DFT results

Compound  Space group  Functional  Result
erbium molybdenum sulfide ErMo₆S₈  R-3  r²SCAN  Bader volume averaged over Er sites 15.8 Å³; Bader volume averaged over Mo sites 13.2 Å³; Bader volume averaged over S sites 22.0 Å³
intermetallic ScZr₂Sn  P4/mmm  r²SCAN  Bader volume averaged over Sc sites 13.2 Å³; Bader volume averaged over Zr sites 21.6 Å³; Bader volume averaged over Sn sites 32.8 Å³
actinium aluminum osmium oxide AcAlOsO₆  P312  r²SCAN  Bader volume averaged over Al sites 3.2 Å³; Bader volume averaged over Ac sites 22.4 Å³; Bader volume averaged over Os sites 10.1 Å³; Bader volume averaged over O sites 14.0 Å³
neodymium copper selenide NdCuSe₂  P2₁/c  r²SCAN  Bader volume averaged over Nd sites 19.4 Å³; Bader volume averaged over Cu sites 14.1 Å³; Bader volume averaged over Se sites 28.2 Å³
intermetallic Fe₃RhPt₄  Pmma  r²SCAN  Bader volume averaged over Fe sites 10.0 Å³; Bader volume averaged over Rh sites 14.0 Å³; Bader volume averaged over Pt sites 17.2 Å³
hafnium titanium platinum antimonide Hf₂TiPt₄Sb₄  I-42m  r²SCAN  Bader volume averaged over Hf sites 14.1 Å³; Bader volume averaged over Ti sites 10.8 Å³; Bader volume averaged over Pt sites 26.1 Å³; Bader volume averaged over Sb sites 25.7 Å³
scandium tungsten oxide Sc₆WO₁₂  R-3  r²SCAN  Bader volume averaged over Sc sites 8.5 Å³; Bader volume averaged over W sites 8.5 Å³; Bader volume averaged over O sites 13.0 Å³
Nb3S4  P-3m1  r2SCAN+rVV10  Bader volume averaged over Nb sites 13.4 Å³; Bader volume averaged over S sites 19.9 Å³
intermetallic YIr₂Ga₃  Cmcm  r²SCAN  Bader volume averaged over Y sites 15.7 Å³; Bader volume averaged over Ir sites 22.1 Å³; Bader volume averaged over Ga sites 14.6 Å³
intermetallic HfCoNiSn  F-43m  r²SCAN  Bader volume averaged over Hf sites 13.4 Å³; Bader volume averaged over Co sites 14.5 Å³; Bader volume averaged over Ni sites 14.4 Å³; Bader volume averaged over Sn sites 18.6 Å³
francium sodium manganese arsenide Fr₂NaMnAs₂  Ibam  r2SCAN+rVV10  Bader volume averaged over Fr sites 43.3 Å³; Bader volume averaged over Na sites 9.9 Å³; Bader volume averaged over Mn sites 15.1 Å³; Bader volume averaged over As sites 40.1 Å³
calcium copper iridium oxide Ca₂CuIrO₆  P-1  r2SCAN+U  Bader volume averaged over Ca sites 11.7 Å³; Bader volume averaged over Cu sites 9.0 Å³; Bader volume averaged over Ir sites 10.4 Å³; Bader volume averaged over O sites 12.3 Å³